Calculated properties

* Co1 Ni2 Sn4 (space group R-3m): r²SCAN density of states within about 0.4 eV of the Fermi level 0.528 states/eV per atom
* Au1 Pd9 Sn2 (space group P4/mmm), neutral palladium vacancy (site 1 of 4), 24-atom host supercell: LDA density of states within about 0.4 eV of the Fermi level 0.769 states/eV per atom
* Co1 Fe1 Ni6 Pt6 (space group Cm): PBEsol density of states within about 0.4 eV of the Fermi level 1.242 states/eV per atom, spin polarisation near the Fermi level -51.35 %, largest spin moment on one atom 2.917 μB, energy of mixing from CoPt3Ni3 and FePt3Ni3 in the R3m structure -4.984 meV/atom
* Ge1 La1 Pt1 Si1 (space group P2<sub>1</sub>/m), aluminum substitutional on germanium, 1-in-8 replacement: HSE06 density of states within about 0.4 eV of the Fermi level 0.306 states/eV per atom